First-principles data

PBEsol on r2SCAN+rVV10 geometries run on freestanding (011)-oriented HfO2 thin film 8 cation layers thick, cut from the ferroelectric orthorhombic Pca2_1 phase, polar axis c, with 3 × (O replaced by NH) on each face per 37 Å² cell (remark: not checked against measurements; includes the effect of the field from its faces' net charge) finished: surface excess energy per unit area, averaged over the top and bottom surfaces and referenced to the crystal and free NH3 and H2O at 0 K = 2.879 J m-2, E_rel w.r.t. bulk monoclinic P21/c, NH3(g) and H2O(g) at 0 K = 894.2 meV per cation